We ran a fit to the RPA's screening (on r2SCAN's bands) on Al4InN5 (P21) and found that its screening parameter μ is 1.37 Å⁻¹.

We ran r2SCAN on Ga19Ca5Si (I4) and found that its calculated E_g is 0.00 eV.

When Ni4MgSb2 (I4/mcm) is calculated with r2SCAN, the V/N is 15.4 Å^3/atom.

When the (001) surface of BaSrCdMoO6 (P21) (against: GaAs) is calculated with band alignment (HSE06, as a correction to r2SCAN+rVV10) (remark: from the mean of two faces 2.3 eV apart; about 1.6 eV more on a face of like energy), the hybrid-functional (HSE06) hole barrier ΔE_v from GaAs for the most stable surface is 0.61 eV.

When Pd9Se (P4/nmm) is calculated with r2SCAN+rVV10, the density is 10.86 g/cm³, the energy relative to the most stable decomposition products is 31 meV atom⁻¹, the cohesion energy is 4.33 eV/atom and the density of states at the Fermi level is 1.26 per eV per atom.

When Mo4NiPt3 (Pmmn) is calculated with r2SCAN (remark: the magnetic order is undecided), the total magnetic moment per atom is 0.00 μB/atom.

When Cu2PtCo3 (P-3m1) is calculated with r2SCAN, the V/N is 11.9 Å^3/atom.

We ran r2SCAN+rVV10 on a Zn15GeTe16(110) slab (I-43m) and found that its surface energy per unit area is 0.36 J/m².

When Rb4V2O7 (P-3m1) is calculated with r2SCAN, the density is 3.63 g/cm³, the energy relative to the most stable decomposition products is 72 meV atom⁻¹ and the cohesion energy is 4.87 eV/atom.

When Mo8PdCo7Sr16O48 (P-1) is calculated with r2SCAN+U, the elastic shear modulus is 61 GPa and the Young's modulus is 159 GPa.

We ran r2SCAN on FeAs3 (C2/c) and found that its ΔH_f is -0.05 eV/atom.

We ran r2SCAN on NpB6O12 (R-3) and found that its calculated minimum direct band gap is 2.14 eV.

We ran r2SCAN on NiNdSi2 (Cmcm) and found that its density is 6.27 g/cm³, its energy relative to the most stable decomposition products is -32 meV atom⁻¹ and its density of states at the Fermi level is 0.40 per eV per atom.

When Li2NaGe3SeS5 (P-1) is calculated with HSE06, the ΔH_f is -0.78 eV/atom.

When LuNiIn2 (Cmcm) is calculated with r2SCAN, the elastic shear modulus is 48 GPa and the Young's modulus is 122 GPa.

When a neutral Ca vacancy in CaSn4Te5 (C2/m) (Ca-rich) is calculated with r2SCAN, the ΔE_f is 3.22 eV.

We ran HSE06 on LaNaSiO4 (Pnma) and found that its calculated minimum direct band gap is 5.81 eV.

We ran r2SCAN on CuLiO2 (P21/c) and found that its V/N is 8.9 Å^3/atom.

When Gd4HfN5 (R-3m) is calculated with r2SCAN, the V/N is 14.4 Å^3/atom.

We ran r2SCAN on La8In (I4/mmm) and found that its ΔH_f is -0.12 eV/atom.

When a rock-salt tin(II) telluride(100) slab (Fm-3m) is calculated with r2SCAN+rVV10, the surface energy per unit area is 0.35 J/m².

We ran HSE06 on LiBaAlAs2 (Fddd) and found that its calculated minimum direct band gap is 1.29 eV and its calculated energy gap including spin-orbit interaction is 1.17 eV.

When Al3SbTe3 (Cm) is calculated with the study of doping limits (r2SCAN+rVV10, against HSE06's band edges), the p-type dopability limit above the valence band edge is 0.66 eV, the depth of the n-type pinning level below the bottom of the conduction band is 0.18 eV and the lower of the n-type and p-type doping limits is 0.18 eV.

We ran r2SCAN on an AlFeCo2(001) slab (P4/mmm) and found that its surface energy per unit area is 2.74 J/m².